First-principles data

Tricarbonyl(trimethylenemethane)ruthenium adsorbed on a full inhibitor layer of 1-octanethiol (bound by OctSH → C8H17S* + ½ H2; 5.6 per nm²), less one molecule per cell, on pristine (100) surface of TiN (1.78 nm² cell) was studied in r2SCAN+rVV10 (remark: not checked against measurements; its electronic state is in doubt; the reference layer relaxed to a lower form), where its E_ads of the molecule (negative = bound) equals -0.46 eV.

Within r2SCAN+rVV10, tetrakis(dimethylamido)hafnium adsorbed on a full inhibitor layer of aniline (bound by aniline → C6H6N* + ½ H2; 3.3 per nm²) on clean Ru(10-10) (0.92 nm² cell) (remark: not checked against measurements; crowded by its periodic images; r2SCAN+rVV10's magnetism here may be an artefact) is found to have an E_ads of the molecule (negative = bound) of -1.01 eV.

Within optB88-vdW//r2SCAN+rVV10, MoO2Cl2 adsorbed on a full inhibitor layer of ethanol (bound by EtOH → C2H5O* + ½ H2; 6.7 per nm²), less one molecule per cell, on clean W(110) (1.48 nm² cell) (remark: not checked against measurements; it binds more strongly between the inhibitors; the adsorbed precursor is ionized, so this holds only at about one per cell; the reference layer relaxed to a lower form) is found to have an E_ads of the molecule (negative = bound) of -0.86 eV.

Within ωB97M-V//r2SCAN+rVV10, H2 adsorbed on amorphous HfO2 with 6.7 OH per nm², carrying the product of O-H* + CoCp2 → O-Co(C5H5)* + CpH (1.19 nm² cell) (remark: not checked against measurements; one patch of a glass that a learned potential made; the precursor's own reaction is doubtful; the reference surface relaxed to a lower form) is found to have an E_ads of the molecule (negative = bound) of -0.08 eV.

Within optB88-vdW//r2SCAN+rVV10, H2O adsorbed on a full inhibitor layer of (dimethylamino)dimethyl(octyl)silane (bound by SiMe2(nOct)(NMe2) → SiC12H28N* + ½ H2; 1.3 per nm²) on clean Cu(111) (1.48 nm² cell) (remark: r2SCAN+rVV10 missed its lab check on layers' densities and losses) is found to have an E_ads of the molecule (negative = bound) of -0.33 eV.

Within optB88-vdW//r2SCAN+rVV10, tricarbonyl(trimethylenemethane)ruthenium adsorbed on a full inhibitor layer of (dimethylamino)trimethylsilane (bound by SiMe3(NMe2) + H* → SiC3H9* + C2H7N; 2.8 per nm²), less one molecule per cell, on wurtzite CoO(0001) with 5.7 bridging OH per nm² (a model of cobalt's native oxide) (1.40 nm² cell) (remark: not checked against measurements; this method nearly closes the oxide's gap) is found to have an E_ads of the molecule (negative = bound) of -0.96 eV.

HfCl4 adsorbed on a full inhibitor layer of (dimethylamino)trimethylsilane (bound by SiMe3(NMe2) + H* → SiC3H9* + C2H7N; 2.5 per nm²) on low-cristobalite SiO2(101) carrying 4.9 single (non-geminal) silanols per nm² (1.63 nm² cell) was studied in ωB97M-V//r2SCAN+rVV10 (remark: not checked against measurements), where its E_ads of the molecule (negative = bound) equals -0.42 eV.

Within ωB97M-V//r2SCAN+rVV10, tetrakis(tert-butoxo)hafnium adsorbed on amorphous Si3N4 bearing 4.3 fluorine atoms and 4.3 NH groups per square nanometer (1.16 nm² cell) (remark: not checked against measurements; crowded by its periodic images; one patch of a glass that a learned potential made; the slab has a lower form) is found to have an E_ads of the molecule (negative = bound) of -1.41 eV.

Tricarbonyl(cycloheptatriene)molybdenum adsorbed on a full inhibitor layer of acetic acid (bound by AcOH → C2H3O* + O* + ½ H2; 3.9 per nm²) on clean Mo(110) (1.54 nm² cell) was studied in optB88-vdW//r2SCAN+rVV10 (remark: not checked against measurements), where its E_ads of the molecule (negative = bound) equals -0.93 eV.

H2 adsorbed on a-Al2O3 at 7.2 OH nm⁻² with surface-bound O-Mo(PhEt)(PhEt·H)* from the bis(ethylbenzene)molybdenum + O-H* step that moves H onto a PhEt ring (2.22 nm² cell) was studied in ωB97M-V//r2SCAN+rVV10 (remark: not checked against measurements; one patch of a glass that a learned potential made; the slab has a lower form), where its E_ads of the molecule (negative = bound) equals -0.07 eV.

Within optB88-vdW//r2SCAN+rVV10, (cyclopentadienyl)tris(dimethylamido)hafnium adsorbed on clean c-TaN(100), distorted (1.54 nm² cell) (remark: not checked against measurements; a structure isn't fully relaxed; includes a rearrangement of the surface; its electronic state is in doubt; the ideal slab's distortion is peculiar to this cell) is found to have an E_ads of the molecule (negative = bound) of -3.21 eV.

Within optB88-vdW//r2SCAN+rVV10, H2 adsorbed on Si(100)-(2×1), with one H on each dimer atom, carrying the product of Ru(chd)(CO)3 → Ru(chd)(CO)2* + CO (1.18 nm² cell) (remark: not checked against measurements) is found to have an E_ads of the molecule (negative = bound) of -0.08 eV.

H2 adsorbed on amorphous MoO3 with 4.1 OH per nm² (a model of molybdenum's native oxide), carrying the product of O-H* + Ru(tmm)(CO)3 → O-Ru(CO)3(tmm·H)* (1.46 nm² cell) was studied in HSE06-D3(BJ)//r2SCAN+rVV10 (remark: not checked against measurements; one patch of a glass that a learned potential made), where its E_ads of the molecule (negative = bound) equals -0.23 eV.

Within ωB97M-V//r2SCAN+rVV10, (2,4-dimethylpentadienyl)(ethylcyclopentadienyl)ruthenium adsorbed on hydroxylated m-ZrO2(-111), bridging OH coverage 4.5 nm⁻² (1.33 nm² cell) (remark: not checked against measurements) is found to have an E_ads of the molecule (negative = bound) of -1.15 eV.

Within rev-vdW-DF2//r2SCAN+rVV10, bis(cyclopentadienyl)ruthenium adsorbed on hydroxylated rutile SnO2(110), with 4.7 terminal OH and 4.7 bridging OH per nm² (1.29 nm² cell) (remark: not checked against measurements; an electron probably moves on adsorption; sensitive to the slab's thickness) is found to have an E_ads of the molecule (negative = bound) of -0.63 eV.

Within HSE06-D3(BJ)//r2SCAN+rVV10, MoCl5 adsorbed on a full inhibitor layer of trimethoxy(propyl)silane (bound by Si(nPr)(OMe)3 + H* → SiC5H13O2* + CH4O; 1.6 per nm²), less one molecule per cell, on amorphous Ta2O5 surface with an OH density of 4.7 nm⁻² (1.27 nm² cell) (remark: not checked against measurements; one patch of a glass that a learned potential made; the slab has a lower form) is found to have an E_ads of the molecule (negative = bound) of -1.54 eV.